Calculated properties

1. Ga3Al2P2Sb3 (Imm2): PBE+D3 theoretical band gap 0.3 eV
2. Sr2HfTiO6 (Amm2): LDA reciprocal of the direction-averaged inverse hole effective mass 1.338 m_e
3. CrN (I4/mmm): HSE06 highest spin magnetic moment among all atomic sites 2.342 Bohr magnetons [experimental value: CrN (orthorhombic, Pnma): ordered moment 2.4 μB (for Cr)]
4. Li6PAs (P-6m2), +4.5% biaxial strain parallel to (10-10): optB86b-vdW volume 16 A^3/atom